Calculated properties

According to r2SCAN+rVV10, the reaction La-O-H* + SiCl4 → La-O-SiCl3* + HCl (next cycle's ligand exchange; following O-H* + LaCp3 → O-La(C5H5)2* + CpH and then O-La(C5H5)2* + H2O → O-La(C5H5)(OH)* + CpH and then O-La(C5H5)(OH)* + H2O → O-La(OH)2* + CpH; the grafted La is bonded to two O and two OH of the surface) on (101)-oriented alpha-cristobalite SiO2 with a silanol number of 4.9 OH/nm2 (all single silanols) (simulation box cross-sectional area: 1.63 nm2) (remark: the starting surface has a lower form) has a zero-point correction to the activation barrier (from an intermediate) of -0.10 eV, a zero-point energy correction to the transition-state energy relative to the separated reactants of 0.07 eV, a ZPE correction to E_ads (before reaction) of 0.08 eV and a ZPE contribution to ΔE_rxn (separated products relative to separated reactants) of -0.07 eV.